Calculated properties

tetragonal HfRuIr2 (P4/mmm) by HSE06 → calculated VBM–CBM gap 0.00 eV
rhombohedral NaAmS2 (R-3m) by r2SCAN → calculated VBM–CBM gap 0.00 eV
monoclinic C16H17NO (Pc) by r2SCAN+rVV10 → calculated VBM–CBM gap 3.46 eV
Y2Pt2Al (C2/c) by r2SCAN → calculated VBM–CBM gap 0.00 eV
trigonal TmAcNpO6 (P-31c) by HSE06 (remark: 4f levels left out) → calculated VBM–CBM gap 3.93 eV
tetragonal Y2MgSnC (P4/mmm) by HSE06 → calculated VBM–CBM gap 0.00 eV
tetragonal Zn3BeS4 (I-42m) by HSE06 → calculated VBM–CBM gap 4.00 eV
orthorhombic TiRhSi (Pnma) by r2SCAN → calculated VBM–CBM gap 0.00 eV